Simulation summary

Crystal	System	Functional	Remark	Wavenumber of the rigid-layer shear mode [cm⁻¹]	Interlayer breathing mode frequency in the rigid-layer approximation [cm⁻¹]
bilayer of MoSSe (Se-Mo-S from the bottom) on MoSSe (S-Mo-Se from the bottom) in AbA CbC stacking	site order: bottom to top, uppercase = anion	optB86b-vdW	not checked against measurements	11.5	29.2
antiparallel bilayer of WSe2 in AbA BaB stacking	site order: bottom to top, uppercase = anion	optB86b-vdW	not checked against measurements	15.6	26.3